First-principles data

| Crystal | System | Method | Remark | ΔE‡ relative to the separated reactants [eV] | Barrier height measured from the adsorbed state [eV] |
|---|---|---|---|---|---|
| amorphous SiO2 with 4.1 OH/nm² | reaction O-[C3H9Si]* + Ru(dmpd)2 → O-Ru(dmpd)* + [C3H9Si]dmpd (Ru(dmpd)2 = bis(2,4-dimethylpentadienyl)ruthenium) at a full inhibitor layer of (dimethylamino)trimethylsilane (bound by SiMe3(NMe2) + H* → SiC3H9* + C2H7N; 2.8 per nm²), less one molecule per cell,, supercell area of 1.45 nm² | r²SCAN+rVV10 | not checked against measurements; from a constrained structure, not a true saddle; one patch of a glass that a learned potential made; the slab has a lower form | 2.09 | 2.84 |